Simulation summary

Cu (Fm-3m), substitutional Co on the Cu site at the (111) extrinsic stacking fault | r²SCAN (remark: this method missed its lab check) | change in the fault energy per 1% of sites (estimated for a dilute random solution) 6.3 mJ/m²
Au (Fm-3m), substitutional Sn on the Au site at the (111) intrinsic stacking fault | r²SCAN (VASP) (remark: this method missed its lab check) | change in the fault energy per 1% of sites (estimated for a dilute random solution) -4.1 mJ/m²
Rh (Fm-3m), S on Rh's site at the intrinsic stacking fault on (111) | r²SCAN (remark: this method missed its lab check; a lower structure may be missing) | change in the fault energy per 1% of sites (estimated for a dilute random solution) -11.3 mJ/m²
Al (Fm-3m), Te on Al's site at the intrinsic stacking fault on (111) | r²SCAN (VASP) (remark: this method missed its lab check) | change in the fault energy per 1% of sites (estimated for a dilute random solution) -10.2 mJ/m²
Ru (Fm-3m), Co on Ru's site at the intrinsic stacking fault on (111) | r²SCAN (remark: this method missed its lab check) | change in the fault energy per 1% of sites (estimated for a dilute random solution) 8.8 mJ/m²
GaP (F-43m), antimony on a phosphorus site at a coherent twin boundary (CTB) on (111), ortho-twin, in the 0 charge state | r²SCAN (VASP) (remark: not checked against measurements; no larger than its uncertainty) | change in the fault energy per 1% of sites (of the P sites, estimated for a dilute random solution) 0.0 mJ/m²
Ir (Fm-3m), Nb on Ir's site at the coherent twin boundary on (111) | r²SCAN (remark: this method missed its lab check; the reference site may not be converged) | change in the fault energy per 1% of sites (estimated for a dilute random solution) -10.8 mJ/m²
Ag (Fm-3m), substitutional Re on the Ag site at the (111) intrinsic stacking fault | r²SCAN (remark: this method missed its lab check) | change in the fault energy per 1% of sites (estimated for a dilute random solution) 3.6 mJ/m²
Ti (P63/mmc), Si on Ti's site at the I2 stacking fault on (0001) | r²SCAN (remark: this method missed its lab check; this method probably overstates the magnetism) | change in the fault energy per 1% of sites (estimated for a dilute random solution) -21.0 mJ/m²
Pt (Fm-3m), hafnium on a platinum site at a coherent twin boundary (CTB) on (111) | r²SCAN (remark: this method missed its lab check) | change in the fault energy per 1% of sites (estimated for a dilute random solution) -5.6 mJ/m²
Re (P63/mmc), Rh substituting for Re at the I2 intrinsic stacking fault on (0001) | r²SCAN (remark: this method missed its lab check) | change in the fault energy per 1% of sites (estimated for a dilute random solution) 14.6 mJ/m²
InAs (F-43m), Sb on As's site at the intrinsic stacking fault on (111), charge 0 | r²SCAN (VASP) (remark: not checked against measurements; no larger than its uncertainty) | change in the fault energy per 1% of sites (of the As sites, estimated for a dilute random solution) 0.1 mJ/m²